First-principles data

compound, symmetry, system, theory, conduction band minimum below the vacuum level [eV]
(010) α-bismuth(III) oxide surface, "P2_1/c, No. 14", 16.2 Å film, PBE+D4, 2.90